Simulation summary

compound & space group & system & method & remark & result & lab value \\
\hline
MoPAs & Cmc2_1 & ε_biax = -2.25% in the (001) plane, all other strains zero & LAK & - & near-Fermi-level density of states (DOS, window half-width ≈ 0.2 eV) 0.137 states/eV per atom & - \\
ZrFeRhGa & F-43m & - & BLYP & - & near-Fermi-level density of states (DOS, window half-width ≈ 0.2 eV) 0.200 states/eV per atom; mean Fermi velocity ⟨v_F⟩ 2.608 10⁵ m/s; G_H 67.75 GPa; VRH Young's modulus 177.7 GPa; c11 248.8 GPa; c12 111.5 GPa & - \\
BaCoNiAs2 & I-4m2 & - & DFT (PBEsol) & - & near-Fermi-level density of states (DOS, window half-width ≈ 0.2 eV) 0.946 states/eV per atom; spin polarisation of the electronic states near the Fermi level -16.08 %; G_H 30.26 GPa; VRH Young's modulus 80.10 GPa; c11 133.8 GPa; c12 22.37 GPa & - \\
W6RhNi & Pm-3 & - & DFT-LDA & - & near-Fermi-level density of states (DOS, window half-width ≈ 0.2 eV) 1.081 states/eV per atom & - \\
MgLa4Ga & P4/mmm & - & r2SCAN+D4 & doubtful & near-Fermi-level density of states (DOS, window half-width ≈ 0.2 eV) 1.292 states/eV per atom & - \\
Cu3Au-type VPt3 & - & under uniaxial strain of +1.5% in the [001] direction & DFT (PBEsol) & - & near-Fermi-level density of states (DOS, window half-width ≈ 0.2 eV) 1.079 states/eV per atom; spin polarisation of the electronic states near the Fermi level 74.11 %; maximum atom-resolved spin moment 1.431 μB; energy difference ΔE with respect to the unstrained lattice 2.570 meV/atom; uniaxial stress (tension positive) 3.817 GPa & unstrained VPt3 (phase not stated): ordered moment 1 μB (for V, 1.7 K, atomically ordered) \\
1T-MnSe2 & - & - & r2SCAN+rVV10 & - & near-Fermi-level density of states (DOS, window half-width ≈ 0.2 eV) 0.276 states/eV per atom; mean Fermi velocity ⟨v_F⟩ 4.337 10⁵ m/s; spin polarisation of the electronic states near the Fermi level 79.79 %; maximum atom-resolved spin moment 3.432 μB & MnSe2 (pyrite, Pa-3): ordered moment 5 μB (for Mn) \\
Cu3Si2 & C2/m & with the lattice vectors of Cu3Ga2 & HISS+SOC & - & near-Fermi-level density of states (DOS, window half-width ≈ 0.2 eV) 0.234 states/eV per atom & - \\
TiWSi2C4 & P3m1 & - & r2SCAN+SOC & - & near-Fermi-level density of states (DOS, window half-width ≈ 0.2 eV) 0.360 states/eV per atom & - \\
BaPdLiGa & R3m & - & DFT-LDA & - & near-Fermi-level density of states (DOS, window half-width ≈ 0.2 eV) 0.739 states/eV per atom; mean Fermi velocity ⟨v_F⟩ 3.254 10⁵ m/s & - \\
Ni4AuSn3 & P4/mmm & on the lattice of Ni4AuGa3 & r2SCAN meta-GGA & - & near-Fermi-level density of states (DOS, window half-width ≈ 0.2 eV) 0.353 states/eV per atom & - \\
CaZnSi3 & I4mm & - & DFT (PBEsol) & - & near-Fermi-level density of states (DOS, window half-width ≈ 0.2 eV) 0.286 states/eV per atom; Drude plasma energy ħω_p averaged over directions 6.828 eV; basal-plane Drude plasma energy ħω_p 8.130 eV; direction-averaged ρλ 11.93 10⁻¹⁶ Ω m²; in-plane ρλ product 8.670 10⁻¹⁶ Ω m² & - \\
AgInAu2Sn2 & R3m & - & HSE06 hybrid DFT & - & near-Fermi-level density of states (DOS, window half-width ≈ 0.2 eV) 0.279 states/eV per atom & - \\
WIr2 & Cmcm & - & DFT (PBEsol) & - & near-Fermi-level density of states (DOS, window half-width ≈ 0.2 eV) 0.574 states/eV per atom; Drude plasma energy ħω_p averaged over directions 4.421 eV; direction-averaged ρλ 11.93 10⁻¹⁶ Ω m² & - \\
ScAgCuIn & F-43m & - & r2SCAN+rVV10 & - & near-Fermi-level density of states (DOS, window half-width ≈ 0.2 eV) 0.356 states/eV per atom; mean Fermi velocity ⟨v_F⟩ 6.300 10⁵ m/s & - \\
Zr2Al & I4/mcm & +4.5% [100] uniaxial strain, lateral dimensions fixed & HSE06 hybrid DFT & - & near-Fermi-level density of states (DOS, window half-width ≈ 0.2 eV) 0.877 states/eV per atom; energy difference ΔE with respect to the unstrained lattice 17.80 meV/atom; uniaxial stress (tension positive) 6.113 GPa & - \\
ZnLa2 & C2/c & with the lattice vectors of MgLa2 & HSE06 hybrid DFT & - & near-Fermi-level density of states (DOS, window half-width ≈ 0.2 eV) 0.950 states/eV per atom & - \\
MoPtZn & P4mm & - & DFT-LDA & - & near-Fermi-level density of states (DOS, window half-width ≈ 0.2 eV) 0.612 states/eV per atom & - \\
CaGa2Al2 & P4/nmm & - & DFT (PBEsol) & - & near-Fermi-level density of states (DOS, window half-width ≈ 0.2 eV) 0.222 states/eV per atom & - \\
CaAuAl & P4/nmm & - & AM05 & - & near-Fermi-level density of states (DOS, window half-width ≈ 0.2 eV) 0.500 states/eV per atom & - \\
V2O & P-3m1 & - & r2SCAN+SOC & - & near-Fermi-level density of states (DOS, window half-width ≈ 0.2 eV) 0.649 states/eV per atom & - \\
BaPd2Sn2 & C2/m & - & AM05 & - & near-Fermi-level density of states (DOS, window half-width ≈ 0.2 eV) 0.556 states/eV per atom & - \\
HfZr2CN2 & Imm2 & - & r2SCAN+rVV10 & - & near-Fermi-level density of states (DOS, window half-width ≈ 0.2 eV) 0.267 states/eV per atom & - \\
TiNi5 & Cmmm & under uniaxial strain of -3% in the [001] direction & DFT (PBEsol) & - & near-Fermi-level density of states (DOS, window half-width ≈ 0.2 eV) 1.045 states/eV per atom; energy difference ΔE with respect to the unstrained lattice 4.949 meV/atom; uniaxial stress (tension positive) -4.709 GPa & - \\